Q: What does rev-vdW-DF2 give for CCHCHCHCO on Rh(111)?
A: The d_min(C–Rh), adsorbate C to surface Rh is 1.92 Å, the d_min(O–Rh), adsorbate O to surface Rh is 2.10 Å, the r_max(C–C), adsorbate-internal bonds is 1.45 Å, the longest C-H bond length in the adsorbate is 1.10 Å and the d(C–O) in the adsorbate is 1.28 Å.